Computed values

[r2SCAN+U] BiCuO3 in Fd-3m: volume per atom = 12.5 Å³/atom
[r2SCAN] CsKCoH3 in P-3: density ρ = 3.07 g/cm3, decomposition energy (negative if stable) = 119 meV per atom, cohesive energy Ec = 2.35 eV atom⁻¹, DOS at the Fermi level = 0.09 per eV per atom
[r2SCAN+rVV10] Ba3Mn4Zn4As4Te5 in P42/mmc: formation enthalpy = -0.90 eV atom⁻¹
[r2SCAN] AcFe2Ge2 in C2/m: bulk modulus B = 83 GPa